Task: estimate the PET-MAD-S 1.6 (machine-learned potential) result for a neutral As_Sb center in In7As5Sb2 [I-4m2, #119] (28-atom cell, from the pure elements).
Answer: E_f -0.32 eV

Task: estimate the WC result for a P_As center in YZrAs [P4/nmm, #129] (1 in 8).
Answer: electronic DOS in a window of about ±0.4 eV centered on the Fermi energy 0.810 states/eV per atom

Task: estimate the r2SCAN meta-GGA result for the (100) surface of Ba2GaSnAs [P21/m] (15.0 Å film).
Answer: conduction band minimum below the vacuum level 2.82 eV

Task: estimate the DFT (PBEsol) result for a neutral V_Pt center in Ti3Pt2NiSi3 [Imm2, #44] (36-atom cell, from the pure elements).
Answer: E_f 3.21 eV